DFT results

Q: What does PBE+D3(BJ) give for ordered Zn0.5Hg0.5I2 in P-4m2 (ε_[100] = -0.8%, uniaxial)?
A: The lowest optical phonon at the zone centre (negative if imaginary) is 14.04 cm⁻¹ and the mean electronic relative permittivity is 5.373.

Task: estimate the SevenNet-0 (machine-learned potential) result for Li2VNbO6 in Amm2.
Answer: lowest optical phonon at the zone centre (negative if imaginary) 68.21 cm⁻¹

Q: What does EAM (force field) give for PtAg3 in Pm-3m (+1.5% biaxial strain parallel to (001))?
A: The lowest optical phonon at the zone centre (negative if imaginary) is 93.41 cm⁻¹.

Q: What does PET-OMat-S (machine-learned potential) give for GaAlPSb in Pm?
A: The lowest optical phonon at the zone centre (negative if imaginary) is 51.54 cm⁻¹.

Q: What does PET-MAD-S 1.6 (machine-learned potential) give for Cd3AsP in Cmme?
A: The lowest optical phonon at the zone centre (negative if imaginary) is -59.48 cm⁻¹.

Q: What does MACE-MPA-0 (machine-learned potential) give for hexagonal La2O3 in P-3m1 (+3% uniaxial strain along [11-20], other dimensions held)?
A: The lowest optical phonon at the zone centre (negative if imaginary) is 87.14 cm⁻¹.

Task: estimate the PET-OMat-S+D3(BJ) (machine-learned potential) result for a free-standing 2D crystal of PbZnSe2.
Answer: lowest optical phonon at the zone centre (negative if imaginary) 20.31 cm⁻¹

Task: estimate the r2SCAN+rVV10 result for Y2CoAl8 in P4/mmm.
Answer: lowest optical phonon at the zone centre (negative if imaginary) 115.7 cm⁻¹